Simulation summary

According to r²SCAN, TaGeH in P6̄m2 has a bulk modulus of 180 GPa.
According to r2SCAN+rVV10, CuPt-ordered GaAlAs2 in R3m has a volume of 22.6 Å³ per atom.
According to DD-r2SCANH with spin-orbit coupling, Li₁₂ZnNb₁₄O₄₂ in P1 has a computed band gap of 5.56 eV.
According to r²SCAN, the (110) surface plane of CuMg₂InS₄ in I4̄2m has a surface energy of 0.61 J/m².
At the HSE level, CdV₂O₆ in C2/m (remark: without LO-TO splitting) shows a highest zone-center phonon frequency of 1041 cm⁻¹.
According to HSE06+D3, BiSeCl in Pnma has a computed least direct gap of 2.44 eV, a density of 6.77 g/cm³ and an energy above competing phases of 17 meV/atom.
At the r²SCAN level, ScZrTcRu in F4̄3m shows a volume of 17.0 Å³ per atom.
According to r²SCAN, Hf₂CuGe₄ in Cmcm has a formation energy of -0.45 eV per atom.
At the Boltzmann equation in r2SCAN level, In2Ga4O9 in C2/m (temperature: 300) shows a mean lattice thermal conductivity at 300 K by the Boltzmann equation in r2SCAN of 11.70 W/(m K), a lattice thermal conductivity in its worst direction at 300 K by the Boltzmann equation in r2SCAN of 8.96 W/(m K), a ratio of the best direction's lattice thermal conductivity to the worst's at 300 K by the Boltzmann equation in r2SCAN of 1.66, a mean width of the phonons, as a share of their frequency, at 300 K by the Boltzmann equation in r2SCAN of 1.28 % and a share of the lattice thermal conductivity that is tunnelling between modes at 300 K by the Boltzmann equation in r2SCAN of 4.57 %.
According to r²SCAN, Ca₂Ni₂Rh in Immm has a bulk modulus of 83 GPa.
According to Kwant, on bands from HSE06 with spin-orbit coupling, Ag₃BiMg₂O₆ in R3̄c has a peak forward tunnelling current of -2.7 log₁₀ of A/cm², a tunnelling resistance at zero bias of 0.7 log₁₀ of Ω cm² and a tunnelling current at a reverse bias of 0.3 V of 0.7 log₁₀ of A/cm².
At the r²SCAN level, BaCuScS₃ in Cmcm shows a bulk modulus of 65 GPa.
According to the Bethe-Salpeter equation for an X-ray absorption spectrum (on r2SCAN's bands), TmBi₂O₄Cl in P4/mmm has a cross-section at the first peak of the Cl K edge by the Bethe-Salpeter equation of 0.23 Mb.
At the r²SCAN level, BeB₂C₂ in Pmmn shows a lattice thermal conductivity along a at 300 K by the Boltzmann equation in r2SCAN of 164.16 W/(m K), a lattice thermal conductivity along b at 300 K by the Boltzmann equation in r2SCAN of 42.71 W/(m K), a lattice thermal conductivity along c at 300 K by the Boltzmann equation in r2SCAN of 159.64 W/(m K), a free path beyond which half of the heat is carried at 300 K by the Boltzmann equation in r2SCAN of 175.3 nm, a mean lattice thermal conductivity with one isotope of each element at 300 K by the Boltzmann equation in r2SCAN of 130.45 W/(m K) and a share of the heat-carrying phonons' scattering that is by four-phonon collisions at 300 K by the Boltzmann equation in r2SCAN of 4.0 %.
At the HSE level, SrCdBiH in P4/nmm shows a computed band gap of 0.95 eV.
At the r²SCAN level, LiCaPb in P-6m2 (wavelength: 633, thickness: 10) shows a yellowness b* of -4, a chroma C* of 8, a share of sunlight that a flat surface absorbs of 53 %, a transmittance of daylight through a film 10 nm thick of 25 %, a width of the hyperbolic range of photon energy of 0.00 eV and a contrast of the reflectance between polarisations at 633 nm of 21 points.
According to HSE, Tl2SnS3 in Cmcm has a formation energy of -0.44 eV per atom.
According to r²SCAN, Sr2CuTeO6 in I4/m has a formation energy of -2.02 eV per atom.
According to strained cells' levels (r2SCAN, without spin-orbit coupling), ScNbNi₂Ge₂ in R3m has a holes' deformation potential of 2.4 eV.
At the r2SCAN's bands fitted to HSE06's (with spin-orbit coupling) level, In₂Ge₂O₇ in Fd3̄m shows a band gap of the bands used, in HSE06 with spin-orbit coupling of 3.16 eV.
At the r²SCAN level, BaGeS₃ in P2₁/c shows a volume of 27.4 Å³ per atom.
At the r²SCAN level, CaRe₂Si₂ in Imma shows a formation energy of -0.36 eV per atom.
According to r²SCAN, MnSnO4 in I41md has a largest atomic moment of 2.49 μB, a magnetisation of 0.00 T and a lead of parallel spins over the best other order of -16 meV per magnetic atom.
At the r²SCAN level, Na₅UO₅ in C2/m (temperature: 300) shows a share of the heat-carrying phonons' scattering that is by four-phonon collisions at 300 K by the Boltzmann equation in r2SCAN of 6.1 % and a free path beyond which half of the heat is carried at 300 K by the Boltzmann equation in r2SCAN of 25.4 nm.
According to r²SCAN, Rb2Cd3O4 in Cm has a formation energy of -1.21 eV per atom.
At the r2SCAN+rVV10 level, RhPt₃Sb₈ in P2/m shows a formation energy of -0.52 eV per atom.
According to HSE, La₂InTe in Cmcm has a computed band gap of 0.00 eV.
According to r²SCAN, K₂PtC₂ in P3̄m1 has a density of 4.16 g/cm³, an energy above competing phases of -56 meV/atom and a cohesive energy of 4.70 eV/atom.
At the r²SCAN level, the (120) surface of Re3Fe13 in Amm2 shows a surface energy of 2.85 J/m².
At the r²SCAN level, the (0001) surface of Au4Cd10As in R-3m shows a surface energy of 0.61 J/m².
At the r²SCAN level, CaDy₄Zn₅ in P4/mmm shows a formation energy of -0.37 eV per atom.
According to r²SCAN, the (201) surface of Ti2V2C3 in C2/m has a surface energy of 2.52 J/m².